Computed values

| Compound | Space group | System | Method | Remark | Result |
|---|---|---|---|---|---|
| alpha-Al2O3 | R-3c | C on Al's site next to C on O's site, charge 0, spin 1/2, about C1 symmetry, nucleus: C with 1 C at 1.34 Å and 2 O at 1.36 to 1.37 Å, part of the defect, 1.34 Å from the atom with the most spin | PBEsol on HSE06 geometries | - | ¹³C Fermi contact term a -32.2 MHz; ¹³C anisotropic hyperfine parameter b (A∥ = a + 2b) -4.24 MHz; N↑ − N↓ in the atom's Voronoi cell 0.008 electrons |
| ZnInGaO4 | R3m | Ti on In's site, ordered model, charge +1 | PBEsol (partly with r2SCAN force constants) + T-matrix | not checked against measurements; the defect's scattering is probably a little low; a charged defect's resonance can depend on the cell's size; the real, disordered material conducts heat much less well | lowest phonon scattering resonance frequency (sharp or broad) from phase-shift analysis 2.4 THz |
| hydroxyl-covered monoclinic HfO₂(001) with a bridging OH density of 7.6 × 10¹⁴ cm⁻² | - | surface Hf atom (bonded to 6 O, and to N of the adsorbate; 1.0 Å below the adsorbate-free surface's top heavy atom; one of 2 alike) beside intact adsorbed Hf(NMe2)4, adsorbed at a surface density of 0.95 × 10¹⁴ per cm² | r2SCAN ΔSCF on r2SCAN+rVV10 geometries | its lab check passed, but had no case like this; at best metastable, as a reacted form is lower; less sure for a transition metal in a compound | Hf 4f7/2 chemical shift referenced to the substrate's own Hf 4f7/2 line -0.16 eV; Hf 4f7/2 core-level shift excluding final-state screening, relative to the same line of the substrate -0.20 eV; relaxation contribution to the Hf 4f7/2 chemical shift with respect to the substrate peak 0.04 eV |
| gas-phase addition MoO2(acac)2 + Si2H6 → MoO(SiH3O)(SiH3)(acac)2 | - | acac: acetylacetonate | PBE0-D3(BJ)//ωB97X-D3(BJ) | not checked against measurements; a species has a lower, rearranged form | enthalpy of reaction at 298 K -29.9 kJ mol⁻¹ |
| clean InP(001)-2×4 with mixed dimers | - | reaction As(CH3)3(g) → As(CH3)2* + CH3* (dissociative adsorption; As(CH3)2 goes to the P atom and CH3 to the In atom) at the two atoms of one dimer (bare In and bare P), calculated in a cell of 2.77 square nanometers | transition-state theory on RPBE//r2SCAN+rVV10 | r2SCAN+rVV10 missed its lab check on barriers | log10 of the gas-surface reaction rate per available site (s⁻¹) at a reactant partial pressure of 1 Torr and 400 °C -11.8; log10 of the gas-surface reaction rate per available site (s⁻¹) at a reactant partial pressure of 1 Torr and 550 °C -9.2; log10 of the gas-surface reaction rate per available site (s⁻¹) at a reactant partial pressure of 1 Torr and 700 °C -7.4; lg(k/s⁻¹) for passage over the barrier from the adsorbed state at 400 °C -2.8; lg(k/s⁻¹) for passage over the barrier from the adsorbed state at 550 °C 0.0; lg(k/s⁻¹) for passage over the barrier from the adsorbed state at 700 °C 2.0 |
| Rh(111) (clean surface) | - | surface Rh atom (bonded to H and 9 Rh; level with the adsorbate-free surface's top heavy atom; one of 2 alike) beside the adsorbed product of the step OMe* → H2C=O* + H* (earlier: OMe is adsorbed alone), adsorbed at a surface density of 1.01 × 10¹⁴ per cm² | r2SCAN on r2SCAN+rVV10 geometries | the product may have lower forms | ground-state Bader charge of Rh -0.01 e; Bader charge of Rh with the core hole (hole charge included) -0.13 e |
| β-Si₃N₄(0001) (6.0 NH₂/nm², 6.0 NH/nm²) | - | C atom (in a molecule with no bond to the surface; bonded to 3 H and C; one of 4 alike) of intact adsorbed Zr(NEtMe)4, adsorbed at a surface density of 0.67 × 10¹⁴ per cm² | HSE06 ΔSCF on r2SCAN+rVV10 geometries | its lab check passed, but had no case like this | C 1s binding energy (referenced to the vacuum level of the adsorbate-free surface, calibrated to one measured line) 289.30 eV |
| monoclinic ZrO2 | P21/c | Al on Zr's site next to Al on Zr's site, charge 0, atom: Al with 6 O at 1.84 to 2.20 Å, part of the defect | HSE06 ΔSCF on r2SCAN geometries | such values missed their lab check, which had only other elements | Al 2p core-level binding energy shift relative to substitutional Al on the Zr site in charge state -1 -0.43 eV |
| α-cristobalite SiO2(101) with 4.9 single silanols per nm² | - | gain peak (mostly the O-H stretch of hydrogen-bonded OH bonded to Si) in the infrared difference spectrum (after less before, reacting groups only, field normal to the surface, 20 cm-1 line width) of the step Hf-O-H* + SiH(NMe2)3 → Hf-O-SiH(NMe2)2* + HNMe2 (earlier: HfCl4 binds at O-H and loses Cl as HCl, then H2O replaces the grafted group's Cl with OH, releasing HCl (three times)), 1.6 nm² cell | r2SCAN+rVV10 | such values missed their lab check in r2SCAN+rVV10; the product may have lower forms | harmonic frequency ω 3211 1/cm |
| Sc/GaSe monolayer with one upper-face Se monovacancy (one Sc atom, no substrate) | - | - | RPBE on r2SCAN+rVV10 geometries | the same calculation in r2SCAN+rVV10 missed its lab check; may not be converged | energy at the top of the pass-through barrier, relative to the atom far from the sheet -1.98 eV; energy of the penetration transition state referenced to the adatom on the pristine sheet 0.03 eV |
| amorphous In-Ga-Zn oxide (In:Ga:Zn = 1:3:6) | - | Ga atom (bonded to 4 O; 3.92 Å from the defect) at an O vacancy (charge 0; the missing O was bonded to 2 Ga and 2 Zn; nearest metals Ga at 1.5 Å, Zn at 1.6 Å, Zn at 2.3 Å, Ga at 2.7 Å and Ga at 3.5 Å) | r2SCAN | such values missed their lab check; a learned potential made the glass | ⁷¹Ga C_Q 20.1 MHz; EFG asymmetry parameter η 0.28 |
| amorphous In-Ga-Zn oxide (In:Ga:Zn = 10:1:1) | - | H on metal at an O vacancy holding one H (charge -1; with two electrons trapped on metals) | r2SCAN | such values missed their lab check, which had only other elements; a learned potential made the glass; most sites may ionize in a larger cell; some sites aren't minima in HSE06; some sites include a lasting rearrangement of the glass; most sites are probably less stable than at charge +1 | absolute ²H quadrupole coupling constant C_Q, averaged over 23 sites 0.054 MHz; ²H nuclear quadrupole coupling constant C_Q (absolute value, minimum over 23 sites) 0.033 MHz; highest absolute value of C_Q(²H) across 23 sites 0.084 MHz; standard deviation (1σ) of the magnitude of the ²H quadrupolar coupling constant C_Q over 23 sites 0.013 MHz; average absolute quadrupolar coupling constant C_Q of H-2, 5 sites bonded to 1 In 0.056 MHz; average absolute quadrupolar coupling constant C_Q of H-2, 12 sites bonded to 2 In 0.050 MHz |
| HfZrO₄ | P1̄ | point defect Cd_Zr, atomically ordered alloy | HSE06 | the host's gap may be too narrow | (0/+) donor level above the valence band 1.09 eV; (0/+) donor level below the conduction band 4.36 eV; (2-/0) transition level above the valence band 1.26 eV; (2-/0) transition level below the conduction band 4.19 eV |
| amorphous Ga-Zn oxide (Ga:Zn = 2:1) | - | Ga atom (bonded to 4 O; 3.67 Å from the defect) at an O vacancy with one H 2.2 Å away (charge -1; as H on metal; the missing O was bonded to 2 Ga and 1 Zn; the metals nearest to the vacant site are Ga at 1.2 Å, Zn at 1.9 Å, Ga at 2.4 Å, Ga at 2.7 Å and Zn at 3.1 Å) | HSE06 on r2SCAN geometries | such values missed their lab check; a learned potential made the glass; metals trap two of the electrons | ⁷¹Ga C_Q 19.9 MHz |
| AlN(101̄0) surface with one OH on every surface Al atom and one H on every surface N atom | - | etch step *Al + *OH + HF(g) + HF(g) → *Al-F + HF(g) + H2O(g) (HF turning OH into H2O, with a second HF as the proton's relay), computational cell spanning 0.93 nm² in the surface plane | transition-state theory on HSE06-D3(BJ)//r2SCAN+rVV10 | not checked against measurements; the products lie above the transition state; the surface is metastable, as it has a lower form | log10 of the rate constant in s⁻¹ for passage from the adsorbed state through the TS at 25 °C 4.3; log10 of the rate constant in s⁻¹ for passage from the adsorbed state through the TS at 250 °C 7.6; log10 of the rate constant in s⁻¹ for passage from the adsorbed state through the TS at 600 °C 9.3 |
| iodine loss from adsorbed SiI₃CH₂CHCH₂ (SiI₃CH₂CHCH₂* → SiI₂CH₂CHCH₂* + I*) on the Ni/Si-terminated NiSi(010) slab with bulk axes b < a < c | - | - | rev-vdW-DF2 | this method missed its lab check | intrinsic activation energy of the surface step, from the adsorbed reactant 0.19 eV; saddle-point energy with respect to the gaseous reactant -2.16 eV |
| GaN | - | Beᵢ-Mn_Ga pair, charge +1, Cs symmetry, local vibrational mode: the 3rd highest of 7, mostly of atoms other than the defect's Be, in a phonon gap | r2SCAN | its lab check passed, but had no case like this | harmonic frequency ω 517 1/cm |
| Si | - | Niᵢ-Se_Si pair, most stable configuration of each charge state | DD-r2SCAN | - | relaxation volume at charge +1, Fermi level at the top of the valence band 10.1 Å³; relaxation volume ΔV_rel of the +1 charge state, Fermi energy at the conduction band edge 7.4 Å³; min. slope of formation energy vs. (001) biaxial tensile strain across orientational variants of the defect, q = +1, E_F = VBM -102 meV/%; maximum dE_f/dε over defect orientations for biaxial tensile strain in the (001) plane, q = +1, E_F at the VBM -33 meV/%; strain derivative of the defect formation energy for uniaxial stress along [110] (tensile strain positive), charge state +1, E_F at the VBM, minimum over defect orientations -53 meV/%; max. dE_f/dε over orientations (uniaxial stress ∥ [110], tensile ε > 0, q = +1, E_F = E_VBM) 1 meV/% |
| MgO | - | point defect Pd_Mg, +2 charge state, 1 × 10²⁰ defects per cm³, excluding phonon scattering by free carriers | r2SCAN + T-matrix and Boltzmann transport | this method missed its lab check on dopants that give free carriers; the defect's scattering is probably a little low | κ_L (300 K, boundary MFP 20 nm) 16.3 W/m·K; κ_L (300 K, boundary MFP 100 nm) 24.7 W/m·K; κ_L (300 K, boundary MFP 1000 nm) 32.4 W/m·K |
| diffusion of F along the coincidence interface between Rh(111) and N-terminated TiN(111) | - | periodic interface cell with 16:13 surface cells, 13.9° between the lattices, TiN strain -0.4% × -0.4% | r2SCAN | this method missed its lab check; an idealized interface | substitutional fluorine energy relative to the most stable fluorine state there 0.07 eV; substitutional fluorine–rhodium vacancy pair energy relative to the most stable fluorine state there 0.00 eV |
| amorphous In-Ga-Zn-O (In:Ga:Zn = 1:4:1) | - | O atom (bonded to 2 In, 1 Ga and 1 Zn; 1.97 Å from the defect) at an O vacancy (charge +2; the missing O was bonded to 2 Ga and 1 Zn; nearest metals Zn at 2.0 Å, Ga at 2.4 Å, Ga at 3.0 Å, Zn at 3.5 Å and In at 3.6 Å) | r2SCAN | not checked against measurements; a learned potential made the glass; without the cell's charged background, about 0.2 eV higher per unit of positive charge; with the core hole its sign may differ | ΔE_B(O 1s, initial state) with respect to the pristine-film O average 0.21 eV; initial-state O 1s core-level binding energy shift relative to the same atom in the defect-free structure 0.72 eV |
| CCCHCCF adsorbed on Al/Cu-terminated θ-CuAl2(101) | - | - | RPBE//rev-vdW-DF2 | the same calculation in rev-vdW-DF2 missed its lab check | formation energy E_f with respect to gaseous CH₄, HF and H₂ 10.13 eV |
| Ni(dmap)2 adsorbed on Al/Ni-terminated NiAl(110) precovered with 1.2 dmap per nm² | - | 1.64 nm² cell, dmap: 1-dimethylamino-2-propoxide | rev-vdW-DF2 | the layer has a lower arrangement that the search missed; the search may have missed a lower arrangement of the layer | adsorbate net charge from Bader charge analysis -0.91 e; work function change upon adsorption, ΔΦ -0.58 eV; highest unscaled harmonic adsorbate frequency ω_max 3076 1/cm |
| SiO₂/Si(110) interface | - | Si atom (bonded to 1 O at 1.62 Å and 3 Si at 2.33 to 2.34 Å; bonded to the added O; 9.0 Å into the Si from the interface) at interstitial O (charge 0; 7.9 Å into the Si from the interface) in a stack | HSE06 | one small model of the interface | ground-state IAO charge of Si 0.57 e |